Simulation summary

With r2SCAN+rVV10, we obtain for the reaction Si-H + H2S → Si-SH + H2 of one molecule with one Si-H bond in a-SiN:H with 20 at.% H (Si44N62H26 model) (at one 1.47 Å bond picked as typical, with the attacked Si bonded to 1 H and 3 N, and the leaving H to 1 Si, in the product) (remark: the glass is a bond-switching model) a Si–S_mol distance at the attacked Si of 2.12 Å.